Compound; Case; Theory; Mean bond length from Sb to the ligand's phosphoryl O [Å]; Mean bond length from Sb to hydroxide [Å]; Number of hydrogen bonds donated to the outer waters; Number of hydrogen bonds accepted from the outer waters
[Sb(H₂PO₄)(OH)₅]⁻ in aqueous solution; "octahedral, singlet, ligand bound by 1 phosphoryl O, protonated at phosphoryl O ×2; ligand, in any protonation state: phosphate"; B3LYP-D4/C-PCM with 12 explicit outer waters; 2.087; 2.010; 5; 8